DFT results

Q: What does r2SCAN+rVV10 give for Ca/Hf co-substituted GaN in the layered hexagonal phase, kept flat, with cation-site fractions of 16.7% and 16.7%, respectively (Ga₃₂Ca₈Hf₈N₄₈ SQS supercell, one configuration, coherent with wurtzite (0001) at +2% biaxial strain)?
A: The mean Bader charge of Ga is 1.65 e, the mean Bader charge of Ca is 1.42 e, the mean Bader charge of Hf is 2.35 e and the mean Bader charge of N is -1.73 e.

Task: estimate the r2SCAN+rVV10 result for antipolar orthorhombic Pbca ZrO₂ with a gallium cation fraction of 6.25% and a compensating oxygen-vacancy concentration of 1.56% of O sites (lattice-matched to the polar phase's (001) plane under +3% biaxial strain, own minimum-energy orientation, cation disorder from a single Zr₃₀Ga₂O₆₃ SQS).
Answer: mean Bader charge of Ga 1.98 e, mean Bader charge of Zr 2.68 e and mean Bader charge of O -1.34 e